{"formula": "scission of the germanium–oxygen bond in Ge(OH)F2-OSiH3 (a molecular model for the oxide of SiGe) by HCl in water", "case": "extra explicit H2O: 3, etchant: 1 mol/L, preassociated, mechanism: associative, path: alternative to lowest found", "xc": "PBE0-D3(BJ)/SMD//B3LYP-D4", "remark": "this method missed its lab check", "effective activation Gibbs energy at 25 °C (maximum rise above the lowest preceding minimum, reactants included) [kJ mol⁻¹]": 42.6}
{"formula": "HfZrO4", "sg": "Pc", "case": "complex of a W atom occupying a Hf lattice site and a La atom occupying a Zr lattice site (WHf–LaZr), polar orthorhombic phase, Hf and Zr in alternate (001) planes, charge -3, spin 1, about C1 symmetry, nucleus: Zr with 7 O at 2.06 to 2.22 Å, 3.46 Å from the atom with the most spin", "xc": "PBEsol on HSE06 geometries", "remark": "hardly checked against measurements for such a metal; the isotropic part lacks core polarization", "⁹¹Zr dipolar hyperfine term T (A∥ = a_iso + 2T) [MHz]": -0.49}
{"formula": "bare Ge(100) p(2×2) surface with tilted dimers", "case": "surface Ge atom (bonded to 3 Ge, and to Zr of the adsorbate; 0.3 Å below the adsorbate-free surface's top heavy atom) beside the adsorbed product of the step Zr(NMe2)4 → Zr(NMe2)3* + NMe2*, adsorbate coverage of 0.78 per nm²", "xc": "HSE06 ΔSCF on r²SCAN+rVV10 geometries", "remark": "its lab check passed, but had no case like this; a 3p hole stands in for the 3d one; the product may have lower forms", "EB(Ge 3d5/2) (adsorbate-free surface E_vac = 0, calibrated to one experimental line) [eV]": 33.56, "ΔEB(Ge 3d5/2) relative to the substrate line [eV]": -0.26}
{"formula": "beta-Ga2O3", "case": "Re atom occupying a Ga lattice site (ReGa), at the Ga site with 4 O neighbors (average distance 1.84 Å), spin moment 0 μB in the +4 charge state and 1 μB in the +3 charge state, with the +3 charge state in a metastable structure", "xc": "r2SCAN", "remark": "such energies were too low in their lab check", "classical (Franck-Condon) emission energy for radiative electron capture at charge +4 [eV]": 1.21}
{"formula": "monoclinic HfO2", "case": "complex of a S atom occupying an O lattice site and a Lu atom occupying a Hf lattice site (SO–LuHf), charge -1, on the O site with 3 Hf at 2.04 to 2.14 Å, atom: S with 4 Hf at 2.37 to 3.16 Å, 1 Lu at 2.63 Å and 8 O at 2.66 to 3.00 Å, part of the defect", "xc": "r²SCAN ΔSCF", "remark": "such values missed their lab check, which had only other elements", "S 2p BE shift referenced to the sulfur-on-oxygen defect with charge 0 [eV]": -0.32, "initial-state term of ΔEB(S 2p) (reference: S on the O site, defect charge 0) [eV]": -0.33, "final-state contribution to the S 2p core-level shift relative to S on the O site in charge state 0 [eV]": 0.01}
{"formula": "SiH3N(CH3)2(ads) → N(CH3)2(ads) + SiH3(ads) on CoSi2(111) (Si termination, Co precoverage 5.4 nm⁻²)", "case": "slab area 1.12 × 10⁻¹⁴ cm² per cell", "xc": "harmonic transition-state theory on optB88-vdW//rev-vdW-DF2", "remark": "the same calculation in rev-vdW-DF2 missed its lab check on clean surfaces' barriers; an adsorbed state may be short-lived; it may split as it lands; may be too fast, as any rise to the separated fragments isn't counted", "log10(k1/s⁻¹), forward step, T = 200 °C": -0.5, "log10(k1/s⁻¹), forward step, T = 300 °C": 2.0, "log10(k1/s⁻¹), forward step, T = 400 °C": 3.8}
{"formula": "a single Si adatom on W(100)", "xc": "PBEsol", "remark": "the same calculation in r2SCAN+rVV10 missed its lab check on barriers", "lowest hopping diffusion barrier [eV]": 2.082, "Ea for hopping along the second-fastest diffusion direction [eV]": 2.198, "activation barrier for atomic exchange between the adatom and the surface layer [eV]": 2.195}
{"formula": "additional cobalt atom in an a-C:H matrix with 36 atomic percent hydrogen", "case": "charge q = -1, EF − E_VBM = Eg/2, mean of the per-cell minimum-energy sites", "xc": "HSE06 on r²SCAN geometries", "remark": "not checked against measurements; the glass is a bond-switching model; the glass settled further in some cells; an electronic state is unsure", "solution energy relative to a free cobalt atom [eV]": -1.00}